First-principles data

TiSnS4 (P2/m), freestanding sheet, 4 layers; PBE+D3(BJ) (remark: doubtful); DOS within ~0.2 eV of E_F: 0.161 states/eV per atom
(110)-oriented MnCoPtNi surface (Pmm2), 8.5 Å film; PBE; DOS within ~0.2 eV of E_F: 1.027 states/eV per atom; near-E_F spin polarization: -45.30 %; largest atomic spin magnetic moment: 3.787 μB
GaAlPSb (R3m); PBEsol; DOS within ~0.2 eV of E_F: 0.039 states/eV per atom
(110)-oriented ZrTiN2 surface (P4/mmm), 4.4 Å film; PBE; DOS within ~0.2 eV of E_F: 0.538 states/eV per atom
(001)-oriented CoNiSi4 surface (C2/m), 6.4 Å film; WC; DOS within ~0.2 eV of E_F: 0.405 states/eV per atom
(001)-oriented MnNi2Ge2 surface (Cmcm), 9.6 Å film; r²SCAN (remark: doubtful); DOS within ~0.2 eV of E_F: 1.282 states/eV per atom
(100)-oriented Ir2GeSi surface (P2_1), 4.8 Å film; PBE; DOS within ~0.2 eV of E_F: 0.356 states/eV per atom
rock-salt HfN (Fm-3m), (001) surface, 13.5 Å film; LDA; DOS within ~0.2 eV of E_F: 0.276 states/eV per atom
(001)-oriented CoCu3 surface (C2/c), 5.3 Å film; PBE; DOS within ~0.2 eV of E_F: 0.888 states/eV per atom; near-E_F spin polarization: -69.65 %; largest atomic spin magnetic moment: 1.706 μB
Cu (Fm-3m), (111) surface, 4.2 Å film; PBE+D3; DOS within ~0.2 eV of E_F: 0.353 states/eV per atom
(100)-oriented VIr3 surface (I4/mmm), 7.6 Å film; optB88-vdW; DOS within ~0.2 eV of E_F: 0.963 states/eV per atom
Sc3Pb (I4/mmm); rVV10; DOS within ~0.2 eV of E_F: 1.413 states/eV per atom; average v_F: 1.759 10⁵ m/s